PW6B95-D3(BJ)//ωB97X-D3(BJ) gives the pre-reaction complex of the gas-phase ligand exchange Al(C2H5)3 + SiCl(CH3)3 → Al(C2H5)2Cl + Si(CH2CH3)(CH3)3 (singlet) (remark: not checked against measurements) a ΔH(298 K) relative to separated reactants of -43.3 kJ mol⁻¹.
rev-vdW-DF2 predicts that an adlayer of dmap on Ni/Si-terminated NiSi(010) (axes b < a < c) (1.73 nm² cell, dmap: 1-dimethylamino-2-propoxide) has a Φ(θ = 0.6 nm⁻²) of 3.94 eV, a mean Bader charge per adsorbate at 0.6 per nm² of -0.83 e, a Φ(θ = 1.2 nm⁻²) of 3.29 eV, a mean Bader charge per adsorbate at 1.2 per nm² of -0.85 e, a Φ(θ = 1.7 nm⁻²) of 2.91 eV and a mean Bader charge per adsorbate at 1.7 per nm² of -0.88 e.